Relaxed structures from a DFT study of interstitial Cr in HfZrO4 (P-1)

They can include metastable forms and reference structures, such as a clean host or a free molecule. Learned potentials proposed many of the starting structures, and made any amorphous part.

A periodic cell (CrHf12O48Zr12, charge +4, atomic moments summing to 1.8 μB), relaxed in r2SCAN with forces of up to 0.24 eV/Å left:
73
Lattice="-6.0065 5.1987 -5.2178 -6.0416 -5.2094 -5.2139 -3.3502 0.0228 10.493" pbc="T T T"
O -8.541 -0.815 -7.015
Zr -10.344 0.082 -6.697
Hf -7.434 -2.382 -6.348
O -9.119 1.867 -6.199
Hf -7.024 2.91 -6.056
O -10.917 -1.321 -5.288
O -6.372 -3.974 -5.184
O -11.322 1.263 -5.108
O -6.208 1.275 -5.129
O -8.086 -1.789 -4.412
O -8.054 3.449 -4.408
Hf -4.976 -2.84 -4.284
Hf -9.826 -2.834 -4.106
Hf -9.837 2.429 -4.102
Zr -12.02 -0.227 -3.672
Zr -6.948 -0.222 -3.693
O -8.642 0.87 -3.502
O -5.229 -1.458 -2.71
O -10.426 -1.363 -2.702
O -5.288 3.81 -2.663
O -5.858 -3.895 -2.523
O -5.77 1.304 -2.496
O -10.915 1.369 -2.488
O -2.439 -1.045 -1.844
O -7.573 -0.86 -1.796
O -7.62 4.309 -1.753
O -12.695 -0.819 -1.726
Zr -9.343 0.195 -1.512
Zr -4.245 0.194 -1.498
Zr -14.421 0.259 -1.503
Hf -6.449 -2.405 -1.058
Hf -6.446 2.771 -1.061
O -8.159 -3.457 -0.779
O -8.176 1.741 -0.791
O -3.064 1.717 -0.842
O -9.985 -1.28 -0.092
O -4.864 -1.278 -0.082
O -10.491 1.261 0.11
O -5.378 1.254 0.131
O -7.18 -1.712 0.843
O -7.176 3.454 0.837
O -12.283 -1.766 0.899
Hf -8.889 -2.778 1.1
Hf -8.885 2.449 1.068
Zr -11.097 -0.274 1.499
Zr -6.019 -0.189 1.547
Zr -0.904 -0.207 1.598
O -7.721 -4.291 1.83
O -2.637 0.852 1.817
O -12.895 0.952 1.827
O -7.896 0.869 1.895
O -4.452 -1.354 2.523
O -9.575 -1.285 2.544
Cr -12.128 2.442 2.604
O -9.427 3.906 2.607
O -10.055 -3.805 2.73
O -4.943 1.36 2.744
O -10.462 1.627 2.66
O -6.683 -0.841 3.576
Zr -3.333 0.238 3.732
Zr -8.35 0.174 3.789
Hf -5.517 -2.45 4.148
Hf -5.53 2.824 4.146
O -7.304 -3.382 4.481
O -7.282 1.797 4.469
O -9.17 -1.27 5.15
O -4.053 -1.273 5.18
O -4.431 1.309 5.342
O -8.956 4.019 5.286
O -6.311 -1.833 6.275
Hf -7.924 2.37 6.418
Zr -5.001 -0.095 6.782
O -6.801 0.815 7.064

A periodic cell (CrHf12O48Zr12, charge +2, atomic moments summing to 3.5 μB), relaxed in r2SCAN with forces of up to 0.15 eV/Å left:
73
Lattice="-6.0065 5.1987 -5.2178 -6.0416 -5.2094 -5.2139 -3.3502 0.0228 10.493" pbc="T T T"
O -8.544 -0.869 -7.035
Zr -10.301 0.139 -6.708
Hf -7.412 -2.394 -6.351
O -8.99 1.74 -6.081
Hf -7.076 2.826 -6.104
O -10.91 -1.301 -5.293
O -6.351 -3.962 -5.169
O -11.335 1.269 -5.114
O -6.182 1.278 -5.056
O -8.092 -1.77 -4.413
O -8.039 3.445 -4.384
Hf -9.823 -2.827 -4.103
Hf -9.81 2.406 -4.122
Zr -12.024 -0.222 -3.673
Zr -6.945 -0.219 -3.683
O -8.65 0.88 -3.434
O -10.439 -1.358 -2.698
O -5.347 -1.369 -2.749
O -5.285 3.831 -2.672
O -5.85 -3.859 -2.519
O -5.784 1.341 -2.467
O -10.946 1.369 -2.472
O -2.469 -0.977 -1.809
O -7.624 -0.857 -1.772
O -12.721 -0.834 -1.734
O -7.6 4.331 -1.747
Zr -14.455 0.239 -1.5
Zr -9.363 0.227 -1.49
Zr -4.243 0.213 -1.499
Hf -6.467 -2.387 -1.076
Hf -6.448 2.792 -1.045
O -8.175 -3.451 -0.794
O -3.057 1.727 -0.826
O -8.181 1.752 -0.774
O -9.999 -1.267 -0.086
O -4.861 -1.29 -0.113
O -5.356 1.264 0.138
O -10.503 1.289 0.161
O -7.177 -1.743 0.834
O -12.284 -1.76 0.882
O -7.176 3.45 0.858
Hf -8.903 -2.794 1.101
Hf -8.893 2.404 1.126
Zr -11.103 -0.248 1.534
Zr -6.005 -0.214 1.544
Zr -0.885 -0.209 1.577
O -7.754 -4.325 1.809
O -12.908 0.901 1.806
O -7.763 0.86 1.831
O -2.622 0.859 1.808
O -4.42 -1.358 2.519
O -9.562 -1.338 2.526
Cr -12.23 2.519 2.607
O -9.488 3.878 2.59
O -10.072 -3.831 2.736
O -4.922 1.362 2.749
O -10.076 1.411 2.795
O -6.71 -0.845 3.501
Zr -8.428 0.233 3.739
Zr -3.331 0.229 3.73
Hf -5.558 -2.396 4.162
Hf -5.537 2.827 4.152
O -7.334 -3.398 4.432
O -7.284 1.79 4.458
O -9.178 -1.257 5.12
O -4.02 -1.266 5.172
O -4.444 1.302 5.345
O -8.992 3.993 5.251
O -6.347 -1.767 6.12
Hf -8.268 -2.781 6.214
Hf -7.938 2.393 6.419
Zr -5.045 -0.137 6.77
O -6.812 0.851 7.075

A periodic cell (CrHf12O48Zr12, atomic moments summing to 1.8 μB), relaxed in r2SCAN with forces of up to 0.21 eV/Å left:
73
Lattice="-6.0065 5.1987 -5.2178 -6.0416 -5.2094 -5.2139 -3.3502 0.0228 10.493" pbc="T T T"
O -8.532 -0.869 -7.025
Zr -10.281 0.219 -6.758
Hf -7.389 -2.399 -6.331
Hf -7.159 2.815 -6.143
O -8.943 1.707 -6.019
O -10.928 -1.271 -5.287
O -6.354 -3.955 -5.154
O -11.359 1.304 -5.113
O -6.192 1.272 -5.057
O -8.115 -1.757 -4.406
O -8.066 3.466 -4.368
Hf -9.838 -2.815 -4.107
Hf -9.811 2.407 -4.121
Zr -12.033 -0.215 -3.671
Zr -6.953 -0.217 -3.689
O -8.66 0.893 -3.404
O -10.445 -1.355 -2.693
O -5.407 -1.319 -2.727
O -5.307 3.827 -2.666
O -5.93 -3.858 -2.514
O -10.958 1.376 -2.474
O -5.819 1.359 -2.46
O -2.506 -0.954 -1.79
O -7.661 -0.86 -1.762
O -12.714 -0.828 -1.72
O -7.625 4.334 -1.745
Zr -14.479 0.237 -1.465
Zr -9.377 0.238 -1.475
Zr -4.261 0.229 -1.507
Hf -6.474 -2.382 -1.075
Hf -6.455 2.825 -1.041
O -8.185 -3.454 -0.784
O -3.068 1.742 -0.819
O -8.185 1.752 -0.761
O -10.01 -1.265 -0.075
O -4.875 -1.276 -0.106
O -5.373 1.279 0.142
O -10.523 1.295 0.155
O -7.201 -1.735 0.835
O -12.287 -1.799 0.891
O -7.197 3.467 0.861
Hf -8.932 -2.816 1.115
Hf -8.931 2.416 1.138
Zr -6.029 -0.209 1.543
Zr -11.121 -0.24 1.554
Zr -0.876 -0.2 1.561
O -12.935 0.805 1.748
O -7.755 -4.316 1.821
O -7.775 0.873 1.833
O -2.647 0.868 1.809
O -9.55 -1.365 2.543
O -4.442 -1.35 2.52
Cr -12.219 2.501 2.592
O -9.43 3.881 2.617
O -10.08 -3.834 2.75
O -10.096 1.365 2.778
O -4.944 1.369 2.752
O -6.732 -0.841 3.481
Zr -8.46 0.233 3.748
Zr -3.348 0.235 3.733
Hf -5.585 -2.382 4.164
Hf -5.552 2.823 4.173
O -7.331 -3.402 4.431
O -7.292 1.783 4.456
O -9.186 -1.251 5.136
O -4.012 -1.285 5.168
O -4.448 1.282 5.348
O -9.008 3.992 5.257
O -6.4 -1.716 6.067
Hf -8.191 -2.774 6.296
Hf -7.969 2.399 6.414
Zr -5.073 -0.216 6.815
O -6.845 0.853 7.086

A periodic cell (CrHf12O48Zr12, atomic moments summing to 3.3 μB), relaxed in r2SCAN with forces of up to 0.20 eV/Å left:
73
Lattice="-6.0065 5.1987 -5.2178 -6.0416 -5.2094 -5.2139 -3.3502 0.0228 10.493" pbc="T T T"
O -8.525 -0.842 -7
Zr -10.314 0.167 -6.723
Hf -7.402 -2.39 -6.337
Hf -7.155 2.801 -6.18
O -9.009 1.749 -6.047
O -10.929 -1.288 -5.281
O -6.375 -3.964 -5.16
O -11.362 1.279 -5.098
O -6.201 1.267 -5.065
O -8.104 -1.765 -4.396
O -8.053 3.439 -4.377
Hf -9.828 -2.823 -4.106
Hf -9.808 2.406 -4.116
Zr -12.045 -0.218 -3.661
Zr -6.944 -0.211 -3.687
O -8.669 0.875 -3.418
O -10.449 -1.358 -2.69
O -5.397 -1.335 -2.732
O -5.295 3.829 -2.669
O -5.91 -3.852 -2.507
O -10.964 1.369 -2.463
O -5.826 1.367 -2.469
O -7.65 -0.854 -1.757
O -2.482 -0.885 -1.768
O -12.73 -0.834 -1.727
O -7.61 4.337 -1.744
Zr -14.511 0.226 -1.484
Zr -9.378 0.229 -1.478
Zr -4.257 0.227 -1.509
Hf -6.472 -2.384 -1.075
Hf -6.459 2.808 -1.042
O -8.192 -3.443 -0.796
O -8.189 1.754 -0.772
O -3.078 1.769 -0.828
O -10.013 -1.262 -0.075
O -4.873 -1.284 -0.103
O -5.368 1.271 0.141
O -10.513 1.295 0.163
O -7.191 -1.748 0.841
O -12.298 -1.769 0.896
O -7.189 3.45 0.865
Hf -8.926 -2.799 1.11
Hf -8.915 2.395 1.141
Zr -6.009 -0.217 1.545
Zr -11.123 -0.22 1.569
Zr -0.873 -0.215 1.553
O -7.777 -4.333 1.807
O -12.907 0.877 1.821
O -7.74 0.86 1.821
O -2.645 0.853 1.799
O -9.555 -1.358 2.537
O -4.421 -1.36 2.523
O -9.459 3.858 2.582
O -10.089 -3.818 2.737
Cr -12.351 2.603 2.66
O -9.995 1.346 2.797
O -4.935 1.366 2.753
O -6.71 -0.853 3.487
Zr -3.341 0.228 3.73
Zr -8.442 0.22 3.752
Hf -5.578 -2.394 4.178
Hf -5.555 2.832 4.171
O -7.334 -3.42 4.437
O -7.287 1.782 4.457
O -9.183 -1.257 5.132
O -4.016 -1.271 5.162
O -9.004 3.977 5.235
O -4.454 1.299 5.344
O -6.369 -1.744 6.105
Hf -8.221 -2.786 6.253
Hf -7.976 2.399 6.405
Zr -5.063 -0.16 6.791
O -6.858 0.848 7.063

A periodic cell (CrHf12O48Zr12, charge -2, atomic moments summing to 1.7 μB), relaxed in r2SCAN with forces of up to 0.21 eV/Å left:
73
Lattice="-6.0065 5.1987 -5.2178 -6.0416 -5.2094 -5.2139 -3.3502 0.0228 10.493" pbc="T T T"
O -8.509 -0.889 -6.968
Zr -10.253 0.177 -6.699
Hf -7.359 2.806 -6.336
Hf -7.332 -2.389 -6.242
O -9.144 1.789 -6.062
O -10.908 -1.283 -5.28
O -6.483 1.367 -5.181
O -6.309 -3.983 -5.085
O -11.396 1.267 -5.057
O -8.078 -1.746 -4.372
O -8.127 3.477 -4.397
Hf -9.793 -2.812 -4.08
Hf -9.822 2.393 -4.107
Zr -6.834 -0.169 -3.679
Zr -12.048 -0.222 -3.65
O -8.656 0.917 -3.384
O -5.272 -1.418 -2.687
O -10.445 -1.35 -2.675
O -5.342 3.814 -2.688
O -5.85 -3.891 -2.446
O -10.964 1.372 -2.445
O -5.839 1.361 -2.403
O -7.61 -0.869 -1.742
O -12.72 -0.802 -1.725
O -2.447 -0.788 -1.728
O -7.634 4.312 -1.741
Zr -14.511 0.198 -1.451
Zr -9.341 0.229 -1.487
Zr -4.198 0.242 -1.482
Hf -6.457 -2.383 -1.044
Hf -6.438 2.812 -1.032
O -8.166 -3.462 -0.761
O -8.165 1.742 -0.752
O -3.018 1.765 -0.737
O -9.987 -1.27 -0.057
O -4.901 -1.26 -0.057
O -10.488 1.255 0.141
O -5.347 1.302 0.181
O -12.339 -1.74 0.851
O -7.201 -1.745 0.86
O -7.196 3.468 0.87
Hf -8.928 -2.802 1.148
Hf -8.933 2.375 1.144
Zr -0.901 -0.268 1.548
Zr -11.144 -0.252 1.573
Zr -6.018 -0.209 1.575
O -7.773 -4.335 1.831
O -7.739 0.883 1.833
O -2.617 0.875 1.85
O -12.917 0.745 1.862
O -4.428 -1.348 2.543
O -9.565 -1.35 2.569
O -9.475 3.825 2.582
O -10.102 1.373 2.727
O -10.026 -3.813 2.815
O -4.926 1.362 2.784
O -6.735 -0.904 3.48
Zr -3.345 0.231 3.763
Zr -8.475 0.253 3.8
Hf -5.572 -2.401 4.202
Hf -5.56 2.844 4.197
O -7.335 1.916 4.352
O -7.311 -3.469 4.482
O -3.988 -1.282 5.141
O -9.057 -1.323 5.214
O -9.143 3.951 5.181
O -4.432 1.319 5.371
O -6.242 -1.924 6.218
Cr -7.566 -0.367 6.225
Hf -8.104 2.327 6.283
Hf -8.062 -2.957 6.398
Zr -5.082 -0.181 6.819
O -6.714 1.102 7.177

A periodic cell (CrHf12O48Zr12, charge -4), relaxed in r2SCAN with forces of up to 0.20 eV/Å left:
73
Lattice="-6.0065 5.1987 -5.2178 -6.0416 -5.2094 -5.2139 -3.3502 0.0228 10.493" pbc="T T T"
O -8.515 -0.877 -6.97
Zr -10.261 0.171 -6.704
Hf -7.358 2.8 -6.36
Hf -7.356 -2.396 -6.255
O -9.162 1.793 -6.083
O -10.911 -1.27 -5.289
O -6.498 1.361 -5.193
O -6.337 -3.999 -5.092
O -11.414 1.268 -5.068
O -8.087 -1.751 -4.385
O -8.14 3.452 -4.395
Hf -9.804 -2.84 -4.134
Hf -9.853 2.411 -4.114
Zr -12.052 -0.21 -3.652
Zr -6.825 -0.158 -3.692
Zr -6.928 4.903 -3.675
O -8.696 0.906 -3.42
O -5.296 -1.496 -2.71
O -10.461 -1.359 -2.696
O -5.343 3.815 -2.695
O -5.878 -3.934 -2.457
O -10.973 1.423 -2.441
O -5.954 1.412 -2.443
O -7.637 -0.871 -1.79
O -7.659 4.298 -1.758
O -12.711 -0.765 -1.732
O -2.382 -0.768 -1.689
Zr -4.204 0.194 -1.691
Zr -14.54 0.195 -1.47
Zr -9.366 0.264 -1.508
Hf -6.482 -2.382 -1.076
Hf -6.438 2.813 -1.041
O -8.167 -3.49 -0.783
O -8.174 1.737 -0.757
O -3.035 1.788 -0.772
O -4.925 -1.283 -0.082
O -9.991 -1.247 -0.085
O -10.502 1.257 0.14
O -5.387 1.326 0.151
O -7.256 -1.715 0.747
O -12.342 -1.722 0.815
O -7.199 3.49 0.869
Hf -8.942 -2.803 1.133
Hf -8.935 2.372 1.151
Zr -6.028 -0.218 1.499
Zr -11.137 -0.246 1.563
O -7.766 -4.308 1.828
O -7.725 0.895 1.811
O -2.634 0.869 1.837
O -12.936 0.713 1.859
O -4.441 -1.307 2.533
O -9.597 -1.354 2.552
O -9.451 3.815 2.579
O -10.094 1.356 2.721
O -10.022 -3.809 2.803
O -4.96 1.35 2.763
O -6.868 -1.064 3.237
Zr -8.379 0.227 3.833
Zr -3.388 0.223 3.757
Hf -5.559 2.856 4.17
Hf -5.64 -2.305 4.272
O -7.37 1.985 4.269
O -7.331 -3.487 4.498
O -9.047 -1.34 5.224
O -3.942 -1.314 5.153
O -9.15 3.944 5.178
O -4.418 1.372 5.342
Hf -8.107 2.29 6.233
O -6.261 -2.008 6.278
Cr -7.563 -0.407 6.341
Hf -8.086 -2.995 6.398
Zr -5.149 -0.194 6.77
O -6.676 1.173 7.135

A periodic cell (CrHf12O48Zr12, charge +6), relaxed in r2SCAN with forces of up to 0.39 eV/Å left:
73
Lattice="-6.0065 5.1987 -5.2178 -6.0416 -5.2094 -5.2139 -3.3502 0.0228 10.493" pbc="T T T"
O -8.538 -0.783 -7.05
Zr -10.366 0.033 -6.669
Hf -7.46 -2.38 -6.359
O -9.127 1.849 -6.277
Hf -6.949 2.942 -5.991
O -10.926 -1.334 -5.283
O -6.388 -3.959 -5.184
O -11.294 1.266 -5.107
O -6.215 1.286 -5.145
O -8.087 3.498 -4.479
O -8.109 -1.776 -4.44
Hf -5.045 -2.8 -4.273
Hf -9.831 -2.839 -4.107
Hf -9.861 2.448 -4.085
Zr -12.008 -0.217 -3.662
Zr -6.978 -0.215 -3.701
O -8.645 0.91 -3.51
O -10.428 -1.361 -2.708
O -5.3 -1.42 -2.728
O -5.279 3.812 -2.654
O -5.84 -3.897 -2.522
O -5.775 1.314 -2.51
O -10.915 1.367 -2.484
O -2.513 -1.218 -1.914
O -7.601 -0.868 -1.807
O -7.639 4.285 -1.783
O -12.692 -0.822 -1.719
Zr -9.341 0.186 -1.517
Zr -4.306 0.202 -1.497
Zr -14.396 0.275 -1.49
Hf -6.459 -2.399 -1.063
Hf -6.452 2.769 -1.076
O -3.073 1.692 -0.856
O -8.138 -3.489 -0.759
O -8.178 1.743 -0.788
O -9.977 -1.304 -0.101
O -4.862 -1.281 -0.097
O -10.488 1.241 0.129
O -5.395 1.253 0.122
O -7.177 -1.699 0.833
O -7.177 3.489 0.817
O -12.273 -1.768 0.903
Hf -8.841 2.47 1.036
Hf -8.86 -2.784 1.096
Zr -11.051 -0.33 1.462
Zr -6.024 -0.182 1.545
Zr -0.909 -0.184 1.617
O -2.628 0.875 1.832
O -7.691 -4.259 1.876
O -7.918 0.884 1.921
O -12.902 1.038 1.867
O -9.569 -1.286 2.538
O -4.456 -1.349 2.521
O -10.495 1.707 2.632
Cr -12.058 2.373 2.593
O -9.438 3.929 2.64
O -10.058 -3.812 2.731
O -4.948 1.355 2.737
O -6.664 -0.861 3.599
Zr -3.337 0.236 3.726
Zr -8.308 0.156 3.808
Hf -5.497 -2.472 4.141
Hf -5.528 2.815 4.128
O -7.273 1.79 4.495
O -7.282 -3.384 4.568
O -9.191 -1.261 5.138
O -4.076 -1.282 5.192
O -4.422 1.306 5.337
O -8.917 4.044 5.328
O -6.276 -1.911 6.338
Hf -7.897 2.354 6.435
Zr -4.968 -0.058 6.772
O -6.793 0.769 7.075

A periodic cell (CrHf12O48Zr12, charge -3, atomic moments summing to 0.8 μB), relaxed in r2SCAN with forces of up to 0.18 eV/Å left:
73
Lattice="-6.0065 5.1987 -5.2178 -6.0416 -5.2094 -5.2139 -3.3502 0.0228 10.493" pbc="T T T"
O -8.513 -0.879 -6.982
Zr -10.265 0.17 -6.716
Hf -7.365 2.805 -6.356
Hf -7.363 -2.4 -6.251
O -9.158 1.792 -6.088
O -10.918 -1.278 -5.294
O -6.495 1.355 -5.202
O -6.32 -3.993 -5.101
O -11.409 1.26 -5.075
O -8.089 -1.751 -4.382
O -8.132 3.457 -4.406
Hf -9.804 -2.842 -4.133
Hf -9.839 2.402 -4.133
Zr -12.057 -0.227 -3.666
Zr -6.837 -0.168 -3.677
Zr -6.916 4.914 -3.684
O -8.686 0.905 -3.41
O -5.309 -1.5 -2.697
O -10.458 -1.361 -2.697
O -5.339 3.82 -2.705
O -5.871 -3.928 -2.459
O -10.98 1.376 -2.462
O -5.951 1.415 -2.444
O -7.626 -0.871 -1.75
O -7.653 4.304 -1.761
O -12.72 -0.786 -1.743
O -2.409 -0.78 -1.722
Zr -4.236 0.202 -1.654
Zr -14.531 0.192 -1.475
Zr -9.353 0.235 -1.509
Hf -6.466 -2.391 -1.054
Hf -6.443 2.813 -1.045
O -8.173 -3.475 -0.77
O -8.192 1.747 -0.765
O -3.037 1.78 -0.767
O -9.988 -1.264 -0.076
O -4.928 -1.281 -0.069
O -10.507 1.253 0.128
O -5.399 1.315 0.161
O -12.342 -1.722 0.817
O -7.225 -1.745 0.844
O -7.218 3.481 0.859
Hf -8.946 -2.808 1.136
Hf -8.941 2.369 1.133
Zr -6.024 -0.202 1.534
Zr -11.143 -0.254 1.563
O -7.778 -4.329 1.816
O -12.917 0.749 1.849
O -7.752 0.878 1.815
O -2.624 0.867 1.835
O -4.438 -1.347 2.523
O -9.573 -1.352 2.562
O -9.468 3.821 2.562
O -10.105 1.368 2.715
O -10.03 -3.811 2.797
O -4.936 1.353 2.761
O -6.74 -0.9 3.458
Zr -3.36 0.228 3.746
Zr -8.46 0.259 3.823
Hf -5.591 -2.398 4.184
Hf -5.56 2.851 4.168
O -7.352 1.959 4.288
O -7.327 -3.476 4.459
O -4.008 -1.286 5.121
O -9.058 -1.328 5.216
O -9.148 3.942 5.165
O -4.445 1.329 5.342
O -6.272 -1.927 6.178
Hf -8.1 2.299 6.238
Cr -7.596 -0.386 6.33
Hf -8.078 -2.971 6.381
Zr -5.123 -0.184 6.803
O -6.682 1.157 7.15

A periodic cell (CrHf12O48Zr12, charge -1, atomic moments summing to 1 μB), relaxed in r2SCAN with forces of up to 0.25 eV/Å left:
73
Lattice="-6.0065 5.1987 -5.2178 -6.0416 -5.2094 -5.2139 -3.3502 0.0228 10.493" pbc="T T T"
O -8.53 -0.877 -7.036
Zr -10.274 0.256 -6.776
Hf -7.383 -2.402 -6.331
Hf -7.15 2.829 -6.134
O -8.893 1.686 -6.012
O -10.936 -1.261 -5.285
O -6.366 -3.947 -5.144
O -11.353 1.31 -5.111
O -6.179 1.277 -5.052
O -8.132 -1.748 -4.414
O -8.073 3.479 -4.368
Hf -4.838 -2.784 -4.158
Hf -9.843 -2.814 -4.115
Hf -9.812 2.415 -4.125
Zr -12.031 -0.217 -3.664
Zr -6.968 -0.208 -3.7
O -8.665 0.911 -3.39
O -10.442 -1.355 -2.694
O -5.464 -1.302 -2.738
O -5.31 3.827 -2.657
O -5.976 -3.864 -2.514
O -10.964 1.384 -2.473
O -5.821 1.363 -2.455
O -2.507 -0.969 -1.785
O -7.684 -0.864 -1.761
O -12.692 -0.811 -1.699
O -7.634 4.33 -1.746
Zr -9.382 0.247 -1.471
Zr -4.248 0.202 -1.526
Zr -14.485 0.248 -1.445
Hf -6.465 -2.376 -1.083
Hf -6.456 2.827 -1.037
O -8.177 -3.458 -0.783
O -3.07 1.736 -0.822
O -8.188 1.751 -0.752
O -10.009 -1.267 -0.071
O -4.874 -1.275 -0.106
O -10.538 1.292 0.149
O -5.375 1.281 0.141
O -7.202 -1.731 0.829
O -12.27 -1.83 0.899
O -7.203 3.473 0.866
Hf -8.93 -2.824 1.117
Hf -8.971 2.431 1.147
Zr -6.042 -0.2 1.539
Zr -11.126 -0.249 1.559
Zr -0.863 -0.197 1.562
O -12.943 0.775 1.71
O -7.747 -4.31 1.824
O -7.793 0.875 1.829
O -2.654 0.872 1.808
O -9.54 -1.369 2.542
O -4.451 -1.345 2.51
Cr -12.106 2.43 2.543
O -9.342 3.887 2.648
O -10.078 -3.829 2.75
O -4.952 1.372 2.748
O -10.121 1.361 2.774
O -6.736 -0.826 3.477
Zr -8.471 0.243 3.744
Zr -3.351 0.239 3.725
Hf -5.606 -2.376 4.163
Hf -5.553 2.818 4.174
O -7.343 -3.383 4.425
O -7.286 1.781 4.458
O -4.005 -1.285 5.146
O -9.2 -1.238 5.131
O -4.433 1.275 5.343
O -8.983 4.001 5.279
O -6.417 -1.725 6.055
Hf -7.966 2.386 6.429
Zr -5.047 -0.263 6.842
O -6.859 0.824 7.077

A periodic cell (CrHf12O48Zr12, charge -1, atomic moments summing to 2.5 μB), relaxed in r2SCAN with forces of up to 0.13 eV/Å left:
73
Lattice="-6.0065 5.1987 -5.2178 -6.0416 -5.2094 -5.2139 -3.3502 0.0228 10.493" pbc="T T T"
O -8.527 -0.844 -7.021
Zr -10.298 0.256 -6.775
Hf -7.402 -2.391 -6.351
Hf -7.157 2.794 -6.198
O -8.928 1.712 -6.007
O -10.935 -1.262 -5.28
O -6.383 -3.966 -5.176
O -11.365 1.309 -5.106
O -6.18 1.268 -5.051
O -8.112 -1.76 -4.406
O -8.054 3.44 -4.376
Hf -9.835 -2.813 -4.111
Hf -9.796 2.406 -4.119
Zr -12.032 -0.218 -3.666
Zr -6.954 -0.209 -3.697
O -8.666 0.883 -3.398
O -10.438 -1.359 -2.688
O -5.419 -1.304 -2.741
O -5.304 3.831 -2.666
O -6.004 -3.86 -2.544
O -10.958 1.37 -2.461
O -5.832 1.374 -2.461
O -7.654 -0.859 -1.761
O -2.48 -0.879 -1.729
O -12.708 -0.832 -1.72
O -7.629 4.327 -1.749
Zr -14.504 0.229 -1.473
Zr -9.367 0.232 -1.469
Zr -4.26 0.232 -1.508
Hf -6.452 -2.392 -1.086
Hf -6.453 2.832 -1.037
O -8.185 -3.456 -0.796
O -8.185 1.75 -0.757
O -3.088 1.78 -0.833
O -10.01 -1.267 -0.074
O -4.863 -1.277 -0.101
O -5.37 1.278 0.14
O -10.522 1.288 0.164
O -7.197 -1.742 0.826
O -12.29 -1.781 0.898
O -7.197 3.465 0.864
Hf -8.93 -2.822 1.105
Hf -8.932 2.403 1.153
Zr -6.017 -0.22 1.535
Zr -0.876 -0.217 1.543
Zr -11.121 -0.226 1.571
O -7.755 -4.32 1.814
O -2.671 0.848 1.789
O -12.912 0.865 1.775
O -7.734 0.866 1.825
O -9.547 -1.368 2.531
O -4.426 -1.361 2.524
O -9.38 3.87 2.614
O -10.08 -3.825 2.734
Cr -12.358 2.599 2.662
O -9.972 1.316 2.807
O -4.945 1.368 2.753
O -6.713 -0.863 3.469
Zr -3.35 0.229 3.731
Zr -8.432 0.221 3.763
Hf -5.587 -2.396 4.182
Hf -5.548 2.824 4.177
O -7.333 -3.419 4.437
O -7.274 1.776 4.466
O -9.201 -1.257 5.122
O -4.015 -1.297 5.169
O -8.998 3.98 5.246
O -4.448 1.273 5.345
O -6.444 -1.709 6.073
Hf -8.222 -2.784 6.275
Hf -7.977 2.401 6.417
Zr -5.079 -0.245 6.835
O -6.857 0.849 7.082

A periodic cell (CrHf12O48Zr12, charge +1, atomic moments summing to 2.6 μB), relaxed in r2SCAN with forces of up to 0.19 eV/Å left:
73
Lattice="-6.0065 5.1987 -5.2178 -6.0416 -5.2094 -5.2139 -3.3502 0.0228 10.493" pbc="T T T"
O -8.528 -0.869 -7.015
Zr -10.292 0.149 -6.719
Hf -7.387 -2.4 -6.332
Hf -7.145 2.802 -6.166
O -9.009 1.735 -6.059
O -10.913 -1.295 -5.297
O -6.343 -3.962 -5.158
O -11.347 1.272 -5.107
O -6.189 1.268 -5.072
O -8.096 -1.765 -4.406
O -8.044 3.441 -4.378
Hf -9.82 -2.827 -4.107
Hf -9.805 2.402 -4.118
Zr -12.03 -0.222 -3.672
Zr -6.935 -0.218 -3.691
O -8.652 0.876 -3.427
O -10.442 -1.357 -2.698
O -5.369 -1.336 -2.735
O -5.284 3.837 -2.682
O -5.855 -3.861 -2.504
O -10.947 1.367 -2.472
O -5.798 1.36 -2.476
O -7.635 -0.861 -1.769
O -2.484 -0.914 -1.791
O -7.597 4.335 -1.754
O -12.727 -0.844 -1.738
Zr -14.472 0.23 -1.482
Zr -9.362 0.226 -1.488
Zr -4.249 0.226 -1.506
Hf -6.462 -2.386 -1.079
Hf -6.449 2.802 -1.053
O -8.175 -3.451 -0.792
O -3.058 1.743 -0.822
O -8.177 1.751 -0.776
O -9.998 -1.267 -0.081
O -4.864 -1.286 -0.109
O -5.357 1.27 0.136
O -10.497 1.29 0.156
O -7.179 -1.745 0.834
O -12.287 -1.765 0.88
O -7.178 3.453 0.852
Hf -8.906 -2.799 1.109
Hf -8.897 2.397 1.129
Zr -6.002 -0.216 1.543
Zr -0.872 -0.212 1.549
Zr -11.105 -0.234 1.553
O -7.757 -4.328 1.813
O -12.893 0.861 1.807
O -7.739 0.865 1.825
O -2.619 0.861 1.803
O -9.552 -1.361 2.537
O -4.414 -1.359 2.52
Cr -12.291 2.565 2.634
O -9.495 3.869 2.57
O -10.072 -3.838 2.743
O -10.03 1.353 2.781
O -4.916 1.362 2.751
O -6.707 -0.856 3.485
Zr -8.433 0.225 3.744
Zr -3.324 0.229 3.727
Hf -5.556 -2.392 4.163
Hf -5.538 2.829 4.161
O -7.318 -3.415 4.432
O -7.271 1.776 4.454
O -9.167 -1.258 5.131
O -4.004 -1.267 5.162
O -9.003 3.98 5.227
O -4.44 1.298 5.35
O -6.332 -1.738 6.099
Hf -8.194 -2.78 6.255
Hf -7.961 2.401 6.394
Zr -5.057 -0.147 6.776
O -6.826 0.863 7.068
